Calculations on O₆Pd₂Ti [P2/m] with r²SCANh yield a calculated min. direct gap of 1.24 eV, a calculated band gap including spin-orbit coupling of 1.05 eV, a crystallographic density D_x of 6.34 g/cc and an energy above the convex hull of competing phases of 41 meV/atom.